Compound  Space group  Method  Result
CdTl2Te4  I-4  DFT (PBEsol)  density 6.997 g/cm³; mean distance to the nearest neighbour 2.842 Å; lattice constant a 6.212 Å; lattice constant c 12.69 Å; mean distance from the Tl site to its 4 nearest neighbours 2.885 Å
LiAgGe  P6₃/mmc  DFT (PBEsol)  density 6.345 g/cm³; mean distance to the nearest neighbour 2.666 Å; lattice constant a 4.455 Å; lattice constant c 5.708 Å; mean distance from the Ag site to its 7 nearest neighbours 2.758 Å